Calculated properties

formula & case & theory & remark & result \\
\hline
a free-standing (010) film of 6 cation layers cut from antipolar orthorhombic (Pbca) HfO2 & indexed on a 10.0 × 5.2 × 5.0 Å cell, at +3% biaxial strain, bare & r2SCAN on r2SCAN+rVV10 geometries & not checked against measurements & γ$_{surf}$ (mean of both faces, relative to the equally strained crystal) 1.58 J/m2; E$_{rel}$ (ref. bulk m-phase, P21/c, at zero strain) 550.0 meV per cation; ΔE$_{bulk}$ of the parent crystal at the same strain vs. the strain-free m-phase (P21/c) 111.1 meV per cation; vacuum-level difference ΔE$_{vac}$ between the two sides (absolute value) 0.00 eV \\
a free-standing (100) film of 7 cation layers cut from tetragonal (P42/nmc) ZrO2 & indexed on a 3.6 × 3.6 × 5.2 Å cell, bare & LDA on r2SCAN+rVV10 geometries & not checked against measurements & γ$_{surf}$ (mean of both faces) 1.63 J/m2; ΔE vs. bulk monoclinic (P21/c) 597.1 meV per cation; energy of the parent bulk crystal relative to the bulk monoclinic (P21/c) phase 54.7 meV per cation; vacuum-level difference ΔE$_{vac}$ between the two sides (absolute value) 0.01 eV \\